First-principles data

ωB97M-V//ωB97X-D3(BJ) gives the gas-phase dissociative ionization e⁻ + CuCl(PMe3) → CuCl + PMe3⁺ + 2 e⁻ (remark: not checked against measurements) a thermodynamic threshold energy at 0 K of 9.98 eV. ωB97M-V//PBE0-D3(BJ) predicts that the gas-phase reaction As(NiPr2)3 → As(NiPr2)2 + NiPr2 (remark: not checked against measurements) has an enthalpy of bond dissociation at 298 K of 209.2 kJ mol⁻¹, a Gibbs free energy of reaction at 298 K and 1 bar of 135 kJ mol⁻¹, a Gibbs free energy of reaction at 500 K and 1 bar of 87 kJ mol⁻¹ and a Gibbs free energy of reaction at 700 K and 1 bar of 39 kJ mol⁻¹. r²SCAN on HSE06 geometries predicts that a H–vacancy defect pair (H(i)–v(Si)) in zinc-blende carborundum (3C polytype, charge 0, spin 3/2, about C3v symmetry, nucleus: C with 4 Si at 1.88 to 1.89 Å, 2.91 Å from the atom with the most spin, mean of 6 alike) (remark: a state with opposed spins is lower; not HSE06's ground state; in a test radical the isotropic part was over 25% off the all-electron value) has an A_iso(¹³C) of 6.90 MHz and a dipolar ¹³C hyperfine coupling constant T (A∥ = a_iso + 2T) of 1.67 MHz. r²SCAN+rVV10 predicts that the reaction Ru(CO)3(tmm·H)* + H2 → RuH(CO)3(tmm·H)* + H* (with that H on an atom that held the fragment, and then RuC7H8O3 leaves to the gas) on amorphous Ta2O5 slab with a surface OH density of 4.7 nm⁻² bearing the O-Ru(CO)3(tmm·H)* species from addition of Ru(tmm)(CO)3 to O-H* (1.27 nm² supercell) (remark: not checked against measurements; one patch of a glass that a learned potential made; the slab has a lower form) has a reaction barrier from the adsorbed state of 1.11 eV, an apparent activation energy relative to the separated reactants of 0.81 eV, a final-state energy with products adsorbed, relative to reactants at infinite separation of -0.83 eV, a ΔE, separated reactants → separated products of 0.26 eV and a desorption energy E_des of the gas-phase product of 1.10 eV. DFT-r2SCAN predicts that an O atom (bonded to 2 In and 1 Zn at 1.99 to 2.10 Å) in melt-quenched amorphous InGaZnO4 (quench rate 270 K/ps) (pristine, quenched model 6) (remark: such values missed their lab check; a learned potential made the glass) has an oxygen-17 quadrupolar coupling C_Q of 3.60 MHz and a quadrupole asymmetry parameter η of 0.35. RPBE//rev-vdW-DF2 predicts that H abstraction from adsorbed AlH3(N(CH3)3), giving AlH2(N(CH3)3)* + H*, on W(110) (remark: it probably has a faster way to split) has an activation energy from the adsorbed reactant of 0.10 eV and an ETS − E(gas-phase reactant) of -2.83 eV. PBEsol on rescaled r²SCAN geometries predicts that a suspended (111)-oriented film, 1.84 nm in thickness, of cubic CoSi2 (cobalt disilicide) (space group Fm-3m) (18 atomic planes, both sides ending in Si 0.77 Å above the adjacent Co plane as cut, ordered H overlayer adsorbed on the upper side at 8.2 atoms nm⁻², current in the [10-1] direction at 300 K) (remark: not checked against measurements) has a ballistic conductance divided by width (Gb/W) of 16.2 G₀/nm, a ballistic conductance per unit area of 0.680 ×10¹⁵ S/m², an area-normalized ballistic conductance relative to bulk of 0.846, a bulk-normalized conductivity (CRTA, same τ as bulk) of 0.659 and a ballistic conductance relative to the clean film along the same crystal direction of 0.838. scalar-relativistic r²SCAN predicts that an isolated Ru⁰–W⁰ atom pair (energetically lowest electronic state obtained) has a HOMO energy at 1.4 Å of -3.70 eV, a HOMO energy at 1.5 Å of -3.72 eV, a HOMO energy at 1.6 Å of -3.75 eV, a HOMO energy at 1.8 Å of -2.88 eV and a HOMO energy at 2 Å of -3.18 eV. r²SCAN+rVV10 gives SiMe3Cl adsorbed on aminated monoclinic HfO2(001), with 3.8 bridging NH2 and 3.8 bridging OH per nm² (intact molecule, surface coverage 0.95 nm^-2) (remark: the surface is metastable, as it has a lower form; at best metastable, as a reacted form is lower in r2SCAN+rVV10) a shortest Cl-Hf bond length between adsorbate and surface of 3.42 Å and a largest change in Si-Cl bond length on adsorption of 0.018 Å. transition-state theory on PBE0-D3(BJ) predicts that the gas-phase reaction Zr(NMe2)(OMe)3 → ZrH(OMe)3 + MeN=CH2 (remark: not checked against measurements; the saddle lies below the separated products) has a log10(k∞/s⁻¹) at 200 °C of -7.1, a log10(k∞/s⁻¹) at 300 °C of -3.6 and a log10(k∞/s⁻¹) at 400 °C of -1.1. r²SCAN+rVV10 predicts that the (21-30)-plane 180° domain wall of wz-GaN (IDB*, kink density 1 per 2.5 cells, wall displacement via kink migration, εxx = εyy = -1% with z along the polar axis) (remark: not checked against measurements) has a domain wall energy of 414 mJ/m², a domain-wall migration barrier per unit area of 227.1 mJ/m², a depinning field for rigid motion of the whole domain wall at 0 K of 28 MV/cm and a polarisation difference between the two domains separated by the wall of 276.6 μC/cm2. r²SCAN on r²SCAN+rVV10 geometries gives a surface Ru atom (bonded to 2 H and 9 Ru, and to N of the adsorbate; level with the adsorbate-free surface's top heavy atom; one of 2 alike) beside intact adsorbed NO on H/Ru(0001) (1 ML, fcc hollow) (adsorption density 0.99 nm⁻²) (remark: a bond of the surface opens) a ground-state QTAIM charge of Ru of 0.27 e and a Bader charge on core-ionised Ru, counting the hole's positive charge of -0.05 e. DFT-PBEsol predicts that a cluster of 6 Co atoms on α-cristobalite SiO2(101) with 4.9 surface F per nm² (lowest-energy geometry found, no chemical reaction with the support) (remark: the same calculation in r2SCAN+rVV10 missed its lab check; a cluster changed between flat and heaped in this method) has an Eb/n relative to isolated adatoms (positive = attractive) of 3.22 eV, an energy per atom relative to the bulk metal of 2.44 eV and a cohesive energy per atom of the adsorbed cluster, including its bonding to the surface, vs. free atoms (positive = bound) of 3.38 eV. ωB97M-V//ωB97X-D3(BJ) gives Co(CO)2(NO)(OH2)⁺ → Co(CO)(NO)(OH2)⁺ + CO (gas phase) (remark: not checked against measurements; far from the other functionals; spin-contaminated) a ΔE of dissociation at 0 K of 0.88 eV. LC-ωPBE-D3(BJ)/SMD//B3LYP-D4 predicts that aqueous Si-N scission with OH⁻ as the etching species (Si(OH)3-NHCH3 cluster for SiCN) (associative alternative to the lowest reaction path identified, at 1 M etchant with 3 more explicit waters) (remark: this method missed its lab check; ωB97M-V's Si-N barriers are far below those from measured etch rates) has a maximum Gibbs energy rise from the reactants or any minimum to a later transition state at 25 °C of 53.9 kJ mol⁻¹. r²SCAN on r²SCAN+rVV10 geometries predicts that a surface Ir atom (bonded to 9 Ir, and to N of the adsorbate; 1.1 Å below the adsorbate-free surface's top heavy atom) beside intact adsorbed pyridine on p(2×2)-O/Ir(111) (0.25 ML, fcc hollow) (adsorption density 0.98 nm⁻²) (remark: at best metastable, as a reacted form is lower) has a ground-state QTAIM charge of Ir of 0.14 e and a Bader charge on core-ionised Ir, counting the hole's positive charge of -0.02 e.